rhombohedral Ag3 Al2 Cu3 (space group R-3m); PBEsol; density of electronic states g(E) within roughly 0.2 eV on either side of the Fermi level: 0.272 states/eV per atom